compound, symmetry, system, method, remark, result
trigonal Ag2H6Li, "P321, trigonal", +1.5% biaxial strain in the (10-10) plane, LDA, -, density of electronic states g(E) within roughly 0.2 eV on either side of the Fermi level 0.110 states/eV per atom; E(ε) − E(0) 1.075 meV per atom; average of the two in-plane principal stresses (tension taken as positive) 1.366 GPa
orthorhombic GeHfSiV, "Pmm2, orthorhombic", "+3.6% biaxial strain in the (001) plane, other dimensions held", r2SCAN, -, density of electronic states g(E) within roughly 0.2 eV on either side of the Fermi level 0.519 states/eV per atom
trigonal ClMn2P, "P3m1, trigonal", -, PBEsol, not the ground state, density of electronic states g(E) within roughly 0.2 eV on either side of the Fermi level 0.694 states/eV per atom; mean Fermi speed 1.450 10⁵ m/s; DOS spin polarization near E_F -73.31 %; largest on-site spin moment 3.683 μ_B
AuBiS2, P3m1, -, PBEsol, -, density of electronic states g(E) within roughly 0.2 eV on either side of the Fermi level 0.262 states/eV per atom; mean Fermi speed 5.236 10⁵ m/s
ErAuSn, F-43m, -, PBE, -, density of electronic states g(E) within roughly 0.2 eV on either side of the Fermi level 1.920 states/eV per atom; mean Fermi speed 1.070 10⁵ m/s; DOS spin polarization near E_F -81.40 %; largest on-site spin moment 2.566 μ_B
orthorhombic NbP, "Pnma, orthorhombic", +2.4% biaxial strain in the (100) plane, WC, -, density of electronic states g(E) within roughly 0.2 eV on either side of the Fermi level 0.405 states/eV per atom
rhombohedral Ge3SiSn6, "R3m, rhombohedral", -, rSCAN, -, density of electronic states g(E) within roughly 0.2 eV on either side of the Fermi level 0.118 states/eV per atom
Hf5C2N3, C2/m, -1.5% biaxial strain in the (001) plane, PBE, -, density of electronic states g(E) within roughly 0.2 eV on either side of the Fermi level 0.226 states/eV per atom; average of the two in-plane principal stresses (tension taken as positive) -9.197 GPa